DFT results

Ta2TiC3 (C2/m), Ge substituting for C (next to 6 Ta), under -0.75% of biaxial strain in the (11-20) plane ({110} on the underlying cubic axes), 1 in 12 | r2SCAN+rVV10 | electronic DOS in a window of about ±0.4 eV centered on the Fermi energy 0.289 states/eV per atom
Al$_7$Cu (#10), substitutional gallium on the aluminum site (site 2 of 5), substitution level 1/28 | r2SCAN+rVV10 | energy of substitution 0.2 eV
Si$_3$C (#44), substitutional phosphorus on the silicon site (site 3 of 3), substitution level 1/24 | PBEsol | electronic DOS in a window of about ±0.4 eV centered on the Fermi energy 0.167 states/eV per atom
wurtzite CdSe (P63mc), (10-10) surface, 14.9 Å film | WC | E$_{surf}$ 0.3 J/m^2